{"formula": "ordered Mg0.5Zn0.5Te", "sg": "I-42d, no. 122", "xc": "r2SCAN+rVV10", "VB1–VB2 splitting [eV]": 0.00}